First-principles data

magnesium vanadium fluoride MgVF6 in R-3, #148, neutral vanadium antisite on the magnesium site, 32-atom cell by optB88-vdW → DOS within ~0.4 eV of EF 0.475 states/eV per atom, spin polarization P close to the Fermi level 99.97 %, total magnetic moment per cell 7 Bohr magnetons, largest atomic spin magnetic moment 1.714 Bohr magnetons
ScTi2Ga4 in I4/mmm, (101) surface, 4.2 Å film by PBEsol → DOS within ~0.2 eV of EF 1.698 states/eV per atom
strontium lanthanum aluminum oxide SrLa2AlO in P2/m, #10, nitrogen substitutional on oxygen (N_O), 1 in 6 by PBEsol → energy of substitution 2.85 eV
PdSeO3, phosphorus substitutional on oxygen (P_O) (3-fold site) in a sheet, 1 in 18 by r2SCAN → energy of substitution 0.63 eV
Sc2InAl3N6 in Pmm2, Zn substituting for Al (site 3 of 3), 1 in 12 by HSE06 → energy of substitution 4.53 eV
CoAg2Al2 in Fmmm by r2SCAN → volume per atom 15.5 Å3/atom
Ba5BiAs2 in I4/mcm, neutral Bi vacancy, 32-atom cell by SCAN (remark: doubtful: the average over energy may be far from the value at the Fermi level itself, and can even change the other way) → DOS within ~0.4 eV of EF 0.554 states/eV per atom
cinnabar-type CdTe, calcium substitutional on cadmium (Ca_Cd), 1 in 12 by r2SCAN0 → calculated width of the largest electronic gap close to EF 2.039 eV, calculated HOMO-LUMO energy gap ΔEHL 2.039 eV; vs expt.: undoped CdTe (zincblende, F-43m): band gap = 1.56 eV (300 K)
Ti2GeN in P63/mmc by PET-MAD-S 1.6 (machine-learned potential) → elastic stiffness c44 127.9 GPa, ν (Hill average) 0.258
Ir3Pt in C2/m, Ag substituting for Pt, 1 in 9 by vdW-DF2 → DOS within ~0.4 eV of EF 1.081 states/eV per atom
francium rubidium manganese fluoride FrRbMnF6 in F-43m, #216 by r2SCAN → lattice parameter a 8.880 angstrom
intermetallic Pd4AuIn3 in P4/mmm, #123, neutral indium monovacancy (V_In) (site 3 of 3), 32-atom cell, from the pure elements by PBEsol (remark: doubtful) → energy of formation 1.39 eV
Zr5Fe4Co in P4/mmm by PBEsol → lattice parameter a 3.130 angstrom, lattice parameter c 15.65 angstrom, crystallographic density Dx 7.999 g/cm³, average nearest-neighbor distance ⟨dNN⟩ 2.706 angstrom, shortest interatomic distance d_min 2.697 angstrom
intermetallic IrNi3CuAl5 in P4mm, #99, neutral nickel monovacancy (V_Ni) (next to 8 Al), 40-atom cell, from the pure elements by r2SCAN+rVV10 → energy of formation 1.24 eV
HfSbTe in C2/m, #12, neutral tellurium monovacancy (V_Te), 30-atom cell by r2SCAN → average outward relaxation of the first-neighbor shell around the defect 0.155 angstrom, maximum change in position of a host atom 0.165 angstrom
intermetallic PtPd2Ag6 in C2/m, #12 by MS-B86bl → DOS within ~0.4 eV of EF 0.338 states/eV per atom
intermetallic Mg3TiRh4 in P4/mmm, #123, neutral titanium antisite on the magnesium site (Ti_Mg) (site 2 of 3), 32-atom cell, from the pure elements by r2SCAN → energy of formation -1.66 eV
barium strontium palladium phosphide BaSrPd2P2 in P-3m1, #164, (11-20) slab, 8.3 Å film by HISS → ionization potential 3.55 eV
ScPd7Ga2 in I4/mmm, (100) surface, 4.0 Å film by HISS (remark: doubtful: it includes the strain energy of another functional's geometry) → surface energy 1.49 J/m^2
Sc6O5 in C2/m, (010) surface, 9.4 Å film by r2SCAN → work function 2.89 eV
SrTiSn3 in P63/mmc by SevenNet-l3i5 (machine-learned potential) (remark: without LO-TO splitting) → ω_max(Γ) 226 1/cm
Zn5HgS4Se2 in P1, #1, neutral sulfur monovacancy (V_S) (site 4 of 4), 24-atom cell by HSE06 → calculated width of the largest electronic gap close to EF 2.110 eV, calculated HOMO-LUMO energy gap ΔEHL 2.110 eV
RhPdIn2 in P4/mmm, Sn substituting for In, 1 in 16 by rMS-RPBEl (remark: doubtful: it includes the strain energy of another functional's geometry) → energy of substitution 0.18 eV
CdAg2SiSSe3(010) slab in Cm, #8, 8.2 Å film by r2SCAN → surface energy 0.40 J/m^2